{"formula": "Mo2Se3Te", "sg": "P3m1", "xc": "DFT-r2SCAN", "reciprocal of the direction-averaged inverse hole effective mass [m_0]": 1.069}
{"formula": "Sc2InGaS6", "sg": "Cm", "case": "(001)-plane biaxial strain: -1%", "xc": "DFT (LDA)", "reciprocal of the direction-averaged inverse hole effective mass [m_0]": 0.614}
{"formula": "LaY2AlO6", "sg": "P3m1", "xc": "DFT-PBEsol", "remark": "doubtful", "reciprocal of the direction-averaged inverse hole effective mass [m_0]": 5.601}
{"formula": "Ba2PbWO6", "sg": "I4/m", "xc": "DFT-PBE", "reciprocal of the direction-averaged inverse hole effective mass [m_0]": 0.417}
{"formula": "Sc2GeHfO7", "sg": "Cm", "case": "(001)-plane biaxial strain: -1%", "xc": "revTPSS", "remark": "doubtful", "reciprocal of the direction-averaged inverse hole effective mass [m_0]": 2.644}
{"formula": "rutile SnO2", "sg": "P4_2/mnm", "case": "(001)-plane biaxial strain: +0.5%", "xc": "DFT-PBEsol", "reciprocal of the direction-averaged inverse hole effective mass [m_0]": 1.439}
{"formula": "LiNbS3", "sg": "R3c", "case": "biaxially strained by -4.5% in the (0001) plane, cell otherwise fixed", "xc": "DFT-r2SCAN", "reciprocal of the direction-averaged inverse hole effective mass [m_0]": 0.603, "strain energy E_s [meV per atom]": 32.57, "mean in-plane stress σ_∥ (positive = tensile) [GPa]": -6.584}
{"formula": "MgZn3SSe3", "sg": "Pm", "case": "-2% biaxial strain in the (001) plane", "xc": "DFT (LDA)", "reciprocal of the direction-averaged inverse hole effective mass [m_0]": 0.301, "strain energy E_s [meV per atom]": 4.412, "mean in-plane stress σ_∥ (positive = tensile) [GPa]": -1.587}
{"formula": "Pd3P2S8", "sg": "P-3m1", "case": "biaxially strained by -1.5% in the (0001) plane, cell otherwise fixed", "xc": "DFT-r2SCAN", "reciprocal of the direction-averaged inverse hole effective mass [m_0]": 1.131}
{"formula": "SnGe2S3", "sg": "Cm", "xc": "DFT-PBE", "reciprocal of the direction-averaged inverse hole effective mass [m_0]": 0.482}
{"formula": "WMo3Te8", "sg": "Imm2", "xc": "r2SCAN+rVV10", "remark": "doubtful", "reciprocal of the direction-averaged inverse hole effective mass [m_0]": 1.318}
{"formula": "Hg3Zn5S8", "sg": "P3m1", "xc": "GLLB-SC", "reciprocal of the direction-averaged inverse hole effective mass [m_0]": 0.463}